Computed values

Compound & System & Theory & Remark & Ir–H bond length [Å] & d_min(Ir–Ir) [Å] & Longest Ir–Ir bond length [Å] \\
\hline
adsorbate-free Ir(111) & surface Ir atom (bonded to H and 9 Ir; level with the adsorbate-free surface's top heavy atom; one of 3 alike) beside the adsorbed product of the step OMe* → H2C=O* + H* (earlier: OMe is adsorbed alone), at a coverage of 0.98/nm² & r2SCAN+rVV10 & the product may have lower forms & 1.91 & 2.68 & 2.77 \\